DFT results

The band of the Si-O stretch of OH bonded to Hf and Si (one mode per cell) at the reacting site before the step O-HfCl3* + H → O-HfCl2* + HCl (earlier: HfCl4 binds at O-H and loses Cl as HCl) on α-cristobalite SiO₂(101) surface with 4.9 single silanol groups per nm² (simulation cell of 1.6 nm²) was studied in PBEsol (remark: such values missed their lab check in r2SCAN+rVV10; less sure, as it couples to atoms that were held), where its harmonic frequency ω equals 807 cm⁻¹.